Computed values

## RhF6(a) → RhF5(a) + F(a) on the Rh(111) surface with a preadsorbed zinc density of 15.9 atoms/nm², supercell area of 1.01 nm²
harmonic transition-state theory on RPBE//rev-vdW-DF2 results
remark: may be too fast, as any rise to the separated fragments isn't counted; further bonds break past the saddle
log10 of the probability of reaction per surface impingement from the gas at 300 °C: 0.0

## Cl loss from WOCl4* to give WOCl3* and Cl* on the Si-terminated (112) facet of tetragonal-phase WSi2 already carrying 7.2 H adatoms per nm², supercell area of 1.24 nm²
harmonic transition-state theory on rev-vdW-DF2 results
remark: this method missed its lab check on clean surfaces' barriers; the layer rearranges into a higher form than its reference, and a lower one may exist; any barrier to entering the layer is left out; DFT didn't follow the whole path; may be too fast, as any rise to the separated fragments isn't counted
log10(s_r) at 300 °C, with s_r the reactive sticking coefficient without blocking by the layer: 0.0

## reaction Ru(cymene)(chd)* → Ru(cyclo[C(CH(CH2)(CH3))CHCHC(CH3)CHCH])(chd)* + H* on Ru(10-15) precovered with 5.9 O per nm², 1.69 nm² cell, chd: 1,3-cyclohexadiene, cymene: p-cymene
harmonic transition-state theory on rev-vdW-DF2 results
remark: this method missed its lab check on clean surfaces' barriers; the layer rearranges into a higher form than its reference, and a lower one may exist; the search may have missed a lower arrangement of the layer; may be too fast, as any rise to the separated fragments isn't counted
log10(s_r) at 300 °C, with s_r the reactive sticking coefficient without blocking by the layer: 0.0

## the reaction ScCp3* → ScCp2* + (Cp)* on Al/Sc-terminated Al3Sc(111) precovered with 6.9 H per nm², 2.03 nm² cell
harmonic transition-state theory on rev-vdW-DF2 results
remark: this method missed its lab check on clean surfaces' barriers; the surface itself rearranges; the search may have missed a lower arrangement of the layer; any barrier to entering the layer is left out; only an estimate, as no saddle converged; may be too fast, as any rise to the separated fragments isn't counted
log10(s_r) at 300 °C, with s_r the reactive sticking coefficient without blocking by the layer: 0.0

## the reaction SiCl4* → SiCl3* + Cl* on Co/Si-terminated CoSi(100) precovered with 20.5 Co per nm², 1.17 nm² cell
harmonic transition-state theory on RPBE//rev-vdW-DF2 results
remark: may be too fast, as any rise to the separated fragments isn't counted; further bonds break past the saddle
log10 of the probability of reaction per surface impingement from the gas at 300 °C: -12.7

## the reaction CH3CH(CH3)OH* → CH3CH(CH2)OH* + H* on Mo(110) precovered with 2.7 CH2CHCH2 per nm², 1.12 nm² cell
harmonic transition-state theory on RPBE//rev-vdW-DF2 results
remark: any barrier to entering the layer is left out; may be too fast, as any rise to the separated fragments isn't counted
log10(s_r) at 300 °C, with s_r the reactive sticking coefficient without blocking by the layer: -16.8

## the reaction CF3CHO* → CF3CO* + H* on Ir(111) precovered with 3.9 N per nm², 1.03 nm² cell
harmonic transition-state theory on r²SCAN+rVV10//rev-vdW-DF2 results
remark: the same calculation in rev-vdW-DF2 missed its lab check on clean surfaces' barriers; any barrier to entering the layer is left out
log10(s_r) at 300 °C, with s_r the reactive sticking coefficient without blocking by the layer: 0.0

## the reaction SiH3N(CH3)2* → N(CH3)2* + SiH3* on Si-terminated IrSi(011) (axes b < a < c) precovered with 19.1 Ir per nm², 1.57 nm² cell
harmonic transition-state theory on RPBE//rev-vdW-DF2 results
remark: only an estimate, as no saddle converged; may be too fast, as any rise to the separated fragments isn't counted; a reactant or product has no intact minimum; further bonds break past the saddle
log10 of the probability of reaction per surface impingement from the gas at 300 °C: -3.5

## the reaction SiH2Cl2* → SiHCl2* + H* on Si-terminated Mo3Si(110) precovered with 14.8 F per nm², 1.35 nm² cell
harmonic transition-state theory on r²SCAN+rVV10//rev-vdW-DF2 results
remark: the same calculation in rev-vdW-DF2 missed its lab check on clean surfaces' barriers; the layer has a lower arrangement that the search missed; the surface itself rearranges; counts from the reactant's rearranged layer; may include a further rebuilding of the surface
log10(s_r) at 300 °C, with s_r the reactive sticking coefficient without blocking by the layer: -12.9

## reaction AlH3(N(CH3)3)* → AlH3* + N(CH3)3* on Al-terminated Al3Ta(110) precovered with 15.1 F per nm², supercell area of 1.4 nm²
harmonic transition-state theory on rev-vdW-DF2 results
remark: this method missed its lab check on clean surfaces' barriers; the layer has a lower arrangement that the search missed; the surface itself rearranges; counts from the reactant's rearranged layer; the top may be too high, as its layer is in a higher form than the reactant's; the search may have missed a lower arrangement of the layer; may include a further rebuilding of the surface; any barrier to entering the layer is left out; only an estimate, as no saddle converged; may be too fast, as any rise to the separated fragments isn't counted
log10(s_r) at 300 °C, with s_r the reactive sticking coefficient without blocking by the layer: -0.2

## SiI2* → SiI* + I* on Si-terminated NbSi2(10-12) with 15.6 Si/nm² preadsorbed, supercell area of 1.53 nm²
harmonic transition-state theory on rev-vdW-DF2 results
remark: this method missed its lab check on clean surfaces' barriers; the layer has a lower arrangement that the search missed; the surface itself rearranges; the layer is metastable
log10 of the probability of reaction per surface impingement from the gas at 300 °C: 0.0

## the reaction Ni(CH2CHCH2)(Cp)* → Ni(CH2CHCH2)* + (Cp)* on Si-terminated NiSi2(111) precovered with 5.2 CH3 per nm², 1.15 nm² cell
harmonic transition-state theory on RPBE//rev-vdW-DF2 results
remark: DFT didn't follow the whole path; may be too fast, as any rise to the separated fragments isn't counted
log10(s_r) at 300 °C, with s_r the reactive sticking coefficient without blocking by the layer: -21.9

## cleavage of Si2Cl6* into SiCl2SiCl3* + Cl* on a TaSi2(10-12) slab terminated by Si and pre-covered by 6.5 CH3 per nm², supercell area of 1.53 nm²
harmonic transition-state theory on RPBE//rev-vdW-DF2 results
remark: the surface itself rearranges; the barrier may be too low, as DFT didn't follow the whole path; may be too fast, as any rise to the separated fragments isn't counted
log10(s_r) at 300 °C, with s_r the reactive sticking coefficient without blocking by the layer: -16.8

## the reaction Al(CH3)2Cl* → Al(CH3)Cl* + CH3* on Al/Ir-terminated IrAl(110) precovered with 9.8 F per nm², 1.02 nm² cell
harmonic transition-state theory on rev-vdW-DF2 results
remark: this method missed its lab check on clean surfaces' barriers; the layer has a lower arrangement that the search missed; the barrier may be too high, as the path starts above the reactants' lowest state; the saddle has no imaginary mode on a rigid slab; the surface itself rearranges; the layer rearranges into a higher form than its reference, and a lower one may exist; the search may have missed a lower arrangement of the layer; may include a further rebuilding of the surface; an earlier saddle may be higher; may be too fast, as any rise to the separated fragments isn't counted; further bonds break past the saddle
log10(s_r) at 300 °C, with s_r the reactive sticking coefficient without blocking by the layer: 0.0

## reaction RuCp2* → Ru(Cp)* + (Cp)* on Al-terminated RuAl(100) precovered with 22.3 Ru per nm², supercell area of 1.61 nm²
harmonic transition-state theory on r²SCAN+rVV10//rev-vdW-DF2 results
remark: the same calculation in rev-vdW-DF2 missed its lab check on clean surfaces' barriers; may include the slab's own magnetism; the program warned about an electronic state; the search may have missed a lower arrangement of the layer; may be too fast, as any rise to the separated fragments isn't counted
log10 of the probability of reaction per surface impingement from the gas at 300 °C: 0.0

## bond scission in Al(C2H5)3* to give Al(C2H5)2* and C2H5* on Al-terminated Al3Ti(110) with a pre-existing Cl adlayer of 10.0 atoms per nm², supercell area of 1.4 nm²
harmonic transition-state theory on rev-vdW-DF2 results
remark: this method missed its lab check on clean surfaces' barriers; the layer has a lower arrangement that the search missed; the surface itself rearranges; may include a further rebuilding of the surface; no saddle was found on the path; may be too fast, as any rise to the separated fragments isn't counted
log10(s_r) at 300 °C, with s_r the reactive sticking coefficient without blocking by the layer: -2.7